| formula | symmetry | case | theory | ionization energy [eV] | measured |
|---|---|---|---|---|---|
| RbAuC2(110) surface | No. 123 | 6.3 Å film | HSE12+SOC | 5.5 | - |
| Al2Se3 | - | (110) film, about 7 Å thick | r2SCAN | 6.5 | - |
| A-type Y2O3(10-11) surface | - | 22.1 Å film | OFR2 | 1.8 | - |
| KAsF6 | R-3m | (11-20) surface, 7.5 Å film | PBEsol | 9.6 | - |
| BeHgS2(11-20) surface | No. 160 | 9.3 Å film | r2SCAN+D4 | 5.9 | - |
| CdHgS2 | P3m1 | (11-20) surface, 8.3 Å film | HSE12s | 6.5 | - |
| BaCa2P2(10-11) surface | No. 164 | 3.6 Å film | r2SCAN+D3(BJ)-ATM+SOC | 3.3 | - |
| BaAgSbSe3 | P21/m | (010) surface, 10.6 Å film | PBEsol | 4.4 | - |
| Ba2ZnAsSb(100) surface | No. 11 | 14.9 Å film | vdW-DF3-opt2 | 3.2 | - |
| ordered NaIn0.5Ga0.5Se2(100) surface | No. 82 | 10.1 Å film | BEEF-vdW | 5.6 | - |
| Ag2SnSe3 | Fdd2 | (010) surface, 19.2 Å film | N12-SX | 5.6 | - |
| HgAlSCl(11-20) surface | No. 156 | 3.6 Å film | HISS+SOC | 5.9 | - |
| Cs2SbOF5(100) surface | No. 107 | 9.5 Å film | PBEsol | 6.2 | - |
| ordered In0.2Al0.8As0.6Sb0.4(100) surface | No. 5 | 9.4 Å film | PBEsol | 5.0 | - |
| HgTlCl(100) surface | No. 129 | 4.4 Å film | r2SCAN+SOC | 5.9 | - |
| LiSrP(11-20) surface | No. 194 | 4.3 Å film | rVV10 | 2.9 | - |
| SnTiO3 | P21/m | (010) surface, 7.5 Å film | PBEsol | 5.9 | - |
| FrSnAs(10-10) surface | No. 186 | 3.7 Å film | HSE06 | 3.8 | - |
| MgGeO3 | - | (110) film, about 8 Å thick | HSE06 | 7.4 | - |
| GaAlP2 | R-3m | (11-20) surface, 5.8 Å film | r2SCAN | 5.1 | - |
| RbCaCl3(11-20) surface | No. 161 | 15.1 Å film | BEEF-vdW | 7.4 | - |
| Cu2CdSiS3Se(010) surface | No. 8 | 15.5 Å film | PBEsol | 5.6 | - |
| InGaNAs(11-20) surface | No. 160 | 7.4 Å film | r2SCAN+D3(BJ) | 5.0 | - |
| BPSe4(100) surface | No. 82 | 8.4 Å film | WC | 5.2 | - |
| Cr2TeO6(001) surface | No. 136 | 9.1 Å film | r2SCAN+rVV10 | 7.1 | - |
| zinc-blende LiCl(110) surface | - | 11.5 Å film | r2SCAN | 7.9 | - |
| CaLaAgTe3(010) surface | No. 11 | 8.7 Å film | HISS+SOC | 5.3 | - |
| Cs2SnBr4I2(101) surface | No. 139 | 12.8 Å film | r2SCAN | 6.2 | - |
| Cd2In2O5(11-20) surface | No. 160 | 5.3 Å film | LDA | 5.8 | - |
| Cu2O | Pn-3m | (311) surface, 6.4 Å film | vdW-DF2 | 5.3 | Cu2O (Pn-3m): ionisation energy 5.4 eV |
| Ga2V2O7(110) surface | No. 12 | 14.6 Å film | r2SCAN+rVV10 | 4.7 | - |
| LiInSe2(11-20) surface | No. 166 | 11.7 Å film | r2SCAN+rVV10 | 5.6 | - |